Bi2 Cu1 O12 Se4 (space group No. 14) by r²SCAN+U → field gradient Vzz (Bi) -19.1 ×10²¹ V/m², field gradient's asymmetry (Bi) 0.33, quadrupole coupling size (Bi) 195 MHz, highest NQR line (Bi) 32.1 MHz, field gradient Vzz (Cu) -12.9 ×10²¹ V/m², field gradient's asymmetry (Cu) 0.05
Ca3 Cu4 Zn4 (space group No. 217) by r2SCAN → field gradient Vzz (Ca) -4.21 ×10²¹ V/m², field gradient's asymmetry (Ca) 0.00, quadrupole coupling size (Ca) 4.15 MHz, highest NQR line (Ca) 0.890 MHz, field gradient Vzz (Cu) -1.04 ×10²¹ V/m², field gradient's asymmetry (Cu) 0.00
CaZrS3 (space group Pnma) by r2SCAN → field gradient Vzz (Ca) 2.42 ×10²¹ V/m², field gradient's asymmetry (Ca) 0.67, quadrupole coupling size (Ca) 2.38 MHz, highest NQR line (Ca) 0.486 MHz, field gradient Vzz (Zr) -4.04 ×10²¹ V/m², field gradient's asymmetry (Zr) 0.33
Ag1 Cl8 Ga2 Rb1 (space group No. 147) by r²SCAN+rVV10 → field gradient Vzz (Rb) 0.37 ×10²¹ V/m², field gradient's asymmetry (Rb) 0.00, quadrupole coupling size (Rb) 1.18 MHz, highest NQR line (Rb) 0.590 MHz, field gradient Vzz (Ag) -1.30 ×10²¹ V/m², field gradient's asymmetry (Ag) 0.00
Ag2 As1 Nb3 S6 (space group No. 38) by r2SCAN → field gradient Vzz (Ag) 7.17 ×10²¹ V/m², field gradient's asymmetry (Ag) 0.87, field gradient Vzz (As) 35.2 ×10²¹ V/m², field gradient's asymmetry (As) 0.17, quadrupole coupling size (As) 265 MHz, highest NQR line (As) 133 MHz
Co1 Cu2 Ge1 Se4 (space group No. 82) by r2SCAN → field gradient Vzz (Co) -1.77 ×10²¹ V/m², field gradient's asymmetry (Co) 0.02, quadrupole coupling size (Co) 18.0 MHz, highest NQR line (Co) 3.86 MHz, field gradient Vzz (Ge) -0.21 ×10²¹ V/m², field gradient's asymmetry (Ge) 0.20
Ca2 Ga1 Zn7 (space group No. 115) by r2SCAN → field gradient Vzz (Ca) 1.00 ×10²¹ V/m², field gradient's asymmetry (Ca) 0.33, quadrupole coupling size (Ca) 0.989 MHz, highest NQR line (Ca) 0.210 MHz, field gradient Vzz (Ga) -2.88 ×10²¹ V/m², field gradient's asymmetry (Ga) 0.00
Br6 Hg1 K1 Sc1 (space group No. 163) by r²SCAN+rVV10 → field gradient Vzz (K) -0.27 ×10²¹ V/m², field gradient's asymmetry (K) 0.00, quadrupole coupling size (K) 0.401 MHz, highest NQR line (K) 0.200 MHz, field gradient Vzz (Sc) -0.33 ×10²¹ V/m², field gradient's asymmetry (Sc) 0.00